At the revPBE level, Fe5Co2MnPtNi (Pm) shows a net spin moment of 2.22 μ_B/atom. According to PBE, the (001) surface of Ni (Fm-3m) (8.7 Å film) has a net spin moment of 0.68 μ_B/atom. According to PBE, CoCu(100) (#12) (d_slab = 8.2 Å) has a net spin moment of 0.85 μ_B/atom. According to PBE, Ti2TaNbO8 (C222) has a net spin moment of 0.12 μ_B/atom.